[r2SCAN + SOC] cristobalite-type boron arsenate [I-4, tetragonal], holes: max. power factor/τ (T = 300 K) = 34 ×10¹⁰ W/(m K² s), max. power factor/τ (T = 600 K) = 44 ×10¹⁰ W/(m K² s), max. power factor/τ (T = 900 K) = 41 ×10¹⁰ W/(m K² s)
[r2SCAN+rVV10] Ba2ZnSi2S7 [C2/c], at 600 K: κL along a in a single 100 nm grain = 0.86 W/(m·K), intragranular κ_lat along the b axis (grain size 100 nm) = 0.72 W/(m·K), lattice thermal conductivity along the c axis within a single 100 nm grain = 0.93 W/(m·K)
[r2SCAN+rVV10] HgZnTe2 [Pmn21], at 300 K: frequency at 50% cumulative lattice thermal conductivity = 18 1/cm, frequency at 90% cumulative lattice thermal conductivity = 76 1/cm
[HSE06 + SOC] BaIrP [P2_13, cubic]: thermoelectric power of the undoped crystal at 300 K = 6 μV/K, thermoelectric power of the undoped crystal at 600 K = 9 μV/K, thermoelectric power of the undoped crystal at 900 K = 11 μV/K